Computed values

Nd₂Co₇B₃ [P6/mmm] | r²SCAN | enthalpy of formation: -0.22 eV atom⁻¹
BaAg₄F₁₂ [Im-3m] | r²SCAN | DOS at the Fermi level: 0.33 per eV per atom
Cs₂AuPS₄ [Pbcm] | r2SCAN+rVV10 | mean energy of the filled sulfur 3p states measured from the valence band edge: -2.18 eV
RbK₂UCl₆ [R3] | r2SCAN+U | average electron effective mass: 2.60 m₀
β-ZnP₂ [P2₁/c] | r²SCAN | average electron effective mass: 0.38 m₀
Ca₂Pt₇Al₁₂ [P-6] | r²SCAN | shortest Pt–Al bond length: 2.51 Å | shortest Ca–Pt bond length: 3.16 Å | shortest Ca–Al bond length: 3.20 Å
MnIrAsO₆ [P-31c] | r2SCAN+U | Mn 3d PDOS at EF (states/eV/Mn atom): 0.076 | Ir 5d PDOS at EF (states/eV/Ir atom): 0.73 | As 4s PDOS at EF (states/eV/As atom): 0.017 | As 4p PDOS at EF (states/eV/As atom): 0.015 | O 2p PDOS at EF (states/eV/O atom): 0.11
Ti5VGa6 [Immm] | r²SCAN | Ti 3d PDOS at EF (states/eV/Ti atom): 0.76 | V 3d PDOS at EF (states/eV/V atom): 0.78 | Ga 4s PDOS at EF (states/eV/Ga atom): 0.011 | Ga 4p PDOS at EF (states/eV/Ga atom): 0.11